WS2O (P6/mmm); SOGGA; density of states within about 0.4 eV of the Fermi energy 0.370 states/eV per atom; highest Γ-point phonon frequency of the simulation cell 610.8 1/cm
AlAu (P-6m2), 3 + 3 superlattice; MS2; density of states within about 0.4 eV of the Fermi energy 0.331 states/eV per atom
In4AsN3 (Pm-3m); rev-vdW-DF2; density of states within about 0.4 eV of the Fermi energy 0.359 states/eV per atom
Ca2N2H (C2/c); DFT-r2SCAN; density of states within about 0.4 eV of the Fermi energy 0.333 states/eV per atom; highest Γ-point phonon frequency of the simulation cell 1274 1/cm
Pt3RhCu2Al6 (I4mm); r2SCAN+SOC; density of states within about 0.4 eV of the Fermi energy 0.330 states/eV per atom
Zr4S2Se5Te (P3m1); rVV10; density of states within about 0.4 eV of the Fermi energy 0.238 states/eV per atom; modulus of rigidity (Hill average) 21.55 GPa; Hill-averaged Young's modulus 53.69 GPa; elastic constant C11 103.0 GPa; elastic constant C12 23.55 GPa; elastic constant C13 12.16 GPa
Ti3TaNb2Mo3Al3 (Cmm2); GAM; density of states within about 0.4 eV of the Fermi energy 0.589 states/eV per atom; energy of mixing ΔE_mix (reference states: TiNbMoAl and TiTaMoAl, both in space group P4mm) 0.237 meV/atom
D022 VNi3 (I4/mmm); DFT-HSE06; density of states within about 0.4 eV of the Fermi energy 0.408 states/eV per atom
In2Ge2ScGaTe6 (C2); SCAN+rVV10; density of states within about 0.4 eV of the Fermi energy 0.297 states/eV per atom
In6As2SeS3 (C2); DFT-r2SCAN; density of states within about 0.4 eV of the Fermi energy 0.260 states/eV per atom; modulus of rigidity (Hill average) 32.08 GPa; Hill-averaged Young's modulus 82.67 GPa; highest Γ-point phonon frequency of the simulation cell 205.6 1/cm; Poisson's ratio νH in the Hill approximation 0.288; speed of sound (longitudinal, polycrystalline) 4.196 km s⁻¹
Co8SiGe (P4/m); DFT-PBEsol; density of states within about 0.4 eV of the Fermi energy 1.266 states/eV per atom; spin polarisation near the Fermi level -39.65 %; modulus of rigidity (Hill average) 80.96 GPa; Hill-averaged Young's modulus 217.2 GPa; highest Γ-point phonon frequency of the simulation cell 322.1 1/cm; maximum spin magnetic moment on a single atom 1.174 μ_B
CuHfO3 (R3c); r2SCAN+rVV10; density of states within about 0.4 eV of the Fermi energy 0.328 states/eV per atom; spin polarisation near the Fermi level -96.68 %; maximum spin magnetic moment on a single atom 0.658 μ_B
NbS2 (niobium(IV) sulfide) (C2/m); SCAN; density of states within about 0.4 eV of the Fermi energy 0.511 states/eV per atom
MgCdPd3Si (R3m); DFT-HSE06; density of states within about 0.4 eV of the Fermi energy 0.212 states/eV per atom; highest Γ-point phonon frequency of the simulation cell 419.5 1/cm
VPd3 (Fmmm); mBEEF; density of states within about 0.4 eV of the Fermi energy 0.938 states/eV per atom; spin polarisation near the Fermi level 35.45 %; maximum spin magnetic moment on a single atom 1.840 μ_B
MgInZr8Ag2 (I4/mmm), on the lattice of MgInZr8Cu2; DFT-r2SCAN; density of states within about 0.4 eV of the Fermi energy 0.774 states/eV per atom